Simulation summary

r2SCAN+rVV10 run on CuAu2F8 (space group P-1, #2) finished: shortest Cu–F distance = 1.87 Å, shortest Au–F distance = 1.91 Å